Q: What does r2SCAN meta-GGA give for rhombohedral BiAlO3 (space group R-3c, No. 167)?
A: The Bi 6s orbital occupancy per atom is 1.8, the Bi 6s-band center vs. VBM (occupied states) is -8.45 eV, the Bi 6p orbital occupancy per atom is 1.2, the Bi 6p-band center vs. VBM (occupied states) is -4.01 eV, the Al 3p orbital occupancy per atom is 0.7 and the Al 3p-band center vs. VBM (occupied states) is -4.85 eV.